[Pt(C2H3O2)(OH)(H2O)2] in aqueous solution, square planar, singlet, ligand bound by 1 carboxyl O; ligand, in any protonation state: acetate | B3LYP-D4/C-PCM with no outer waters | highest harmonic wavenumber 3783 cm-1
[Y(C2O4)(OH)(H2O)5] in aqueous solution, dodecahedral, singlet, ligand bound by 2 carboxyl O; ligand, in any protonation state: oxalate | B3LYP-D4/C-PCM with no outer waters | highest harmonic wavenumber 3840 cm-1
aqueous [Ge(C2O4)2(OH)(H2O)]⁻, octahedral, singlet, ligand bound by 4 carboxyl O; ligand, in any protonation state: oxalate | B3LYP-D4/C-PCM with no outer waters | highest harmonic wavenumber 3789 cm-1
[Ru(C3H4N2)2(H2O)4]²⁺ complex in water, octahedral, singlet, ligand bound by 2 ring N, protonated at ring N ×2; ligand, in any protonation state: imidazole | B3LYP-D4/C-PCM with no outer waters | highest harmonic wavenumber 3813 cm-1
[Ag(C2H8N2)(OH)] in aqueous solution, distorted T-shaped, singlet, ligand bound by 2 amine N; ligand, in any protonation state: ethylenediamine | B3LYP-D4/C-PCM with no outer waters | highest harmonic wavenumber 3808 cm-1
aqueous [Pb(C2HO4)(H2O)2]⁺ ion, distorted seesaw, singlet, ligand bound by 2 carboxyl O, protonated at carboxyl O; ligand, in any protonation state: oxalate | B3LYP-D4/C-PCM with no outer waters | highest harmonic wavenumber 3819 cm-1
aqueous [Ca(C2H7O7P2)(H2O)5]⁺ ion, distorted pentagonal bipyramidal, singlet, ligand bound by 2 phosphoryl O, protonated at alcohol O and phosphoryl O ×3; ligand, in any protonation state: 1-hydroxyethane-1,1-diphosphonate | B3LYP-D4/C-PCM with no outer waters | highest harmonic wavenumber 3853 cm-1
[Hf(C9H6NO)(OH)(H2O)5]²⁺ complex in water, dodecahedral, singlet, ligand bound by 1 phenolic O and 1 ring N; ligand, in any protonation state: 8-hydroxyquinolinate | B3LYP-D4/C-PCM with no outer waters | highest harmonic wavenumber 3834 cm-1
aqueous [AsO(C6H4O2)]⁻, trigonal pyramidal, singlet, ligand bound by 2 phenolic O; ligand, in any protonation state: catecholate | B3LYP-D4/C-PCM with no outer waters | highest harmonic wavenumber 3198 cm-1
[Au(C2H7NO)(OH)] in aqueous solution, linear, singlet, ligand bound by 1 amine N, protonated at alcohol O; ligand, in any protonation state: ethanolamine | B3LYP-D4/C-PCM with no outer waters | highest harmonic wavenumber 3800 cm-1
[Bi(NH2OH)2(H2O)6]3+ in water, distorted dodecahedral, singlet, ligand bound by 2 O on N, protonated at amine N ×2; ligand, in any protonation state: hydroxylamine | B3LYP-D4/C-PCM with no outer waters | highest harmonic wavenumber 3835 cm-1
aqueous [CoBr(H2O)5]²⁺, octahedral, singlet | B3LYP-D4/C-PCM with no outer waters (remark: a species may have a lower form) | highest harmonic wavenumber 3777 cm-1
aqueous [Cu(C10H13N2O8)(H2O)]²⁻, distorted tetrahedral, singlet, ligand bound by 1 amine N and 2 carboxyl O, protonated at amine N; ligand, in any protonation state: ethylenediaminetetraacetate | B3LYP-D4/C-PCM with no outer waters | highest harmonic wavenumber 3384 cm-1
[Sn(H2PO4)2(OH)2(H2O)2] in aqueous solution, octahedral, singlet, ligand bound by 2 phosphoryl O, protonated at phosphoryl O ×4; ligand, in any protonation state: phosphate | B3LYP-D4/C-PCM with no outer waters | highest harmonic wavenumber 3781 cm-1
aqueous [WO2(C2HO4)(C2O4)(H2O)]⁻, distorted octahedral, singlet, ligand bound by 3 carboxyl O, protonated at carboxyl O; ligand, in any protonation state: oxalate | B3LYP-D4/C-PCM with no outer waters | highest harmonic wavenumber 3786 cm-1
[Fe(C6H12NO4)(H2O)2]²⁺ complex in water, distorted octahedral, sextet, ligand bound by 2 alcohol OH, 1 amine N and 1 carboxyl O, protonated at coordinated alcohol O ×2; ligand, in any protonation state: bicinate | B3LYP-D4/C-PCM with no outer waters | highest harmonic wavenumber 3817 cm-1
[Sc(C2O4)2(H2O)3]- (solvent: water), pentagonal bipyramidal, singlet, ligand bound by 4 carboxyl O; ligand, in any protonation state: oxalate | B3LYP-D4/C-PCM with no outer waters | highest harmonic wavenumber 3843 cm-1
[Zr(C7H3NO4)(OH)2(H2O)2] in aqueous solution, pentagonal bipyramidal, singlet, ligand bound by 2 carboxyl O and 1 ring N; ligand, in any protonation state: dipicolinate | B3LYP-D4/C-PCM with no outer waters | highest harmonic wavenumber 3834 cm-1
[NiI2(H2O)4] in aqueous solution, octahedral, triplet | B3LYP-D4/C-PCM with no outer waters | highest harmonic wavenumber 3806 cm-1